Calculated properties

1. AlMe2Cl adsorbed on bare hexagonal La2O3(0001), molecularly adsorbed at 0.83 per nm²: r2SCAN+rVV10 shortest bond from adsorbate C to surface La 3.14 Å, shortest bond from adsorbate Cl to surface La 3.05 Å, shortest bond from adsorbate Al to surface O 1.79 Å, largest change in Al-Cl bond length on adsorption 0.112 Å, largest change in Al-C bond length on adsorption 0.042 Å
2. vacancy-compensated La-doped Pca2₁ ZrO2, La on 6.25% of cation sites and vacancies on 1.56% of O sites, zero stress, one Zr30La2O63 SQS supercell, best unconstrained minimum-energy path found for switching 32 f.u.: HSE06 on r2SCAN+rVV10 geometries (remark: not checked against measurements) switching barrier 27.3 meV per formula unit
3. HCHO(a) → CH2(a) + O(a) on the Ir(211) facet: RPBE//rev-vdW-DF2 activation barrier from the adsorbed reactant 0.91 eV, energy of the transition state relative to the gas-phase reactant -0.29 eV
4. zinc blende SiGe (space group No. 216), Ge_i, an ordered alloy, charge +1, spin 1/2, about Cs symmetry, nucleus: Ge with 3 Si at 2.39 to 2.42 Å and 1 Ge at 2.48 Å, 3.19 Å from the atom with the most spin: HSE06 hybrid DFT (remark: this charge is never the stable one; the isotropic part lacks core polarization) principal ⁷³Ge hyperfine value (smallest in size) -17.7 MHz, principal ⁷³Ge hyperfine value (middle in size) -18.1 MHz, principal ⁷³Ge hyperfine value (largest in size) -21.5 MHz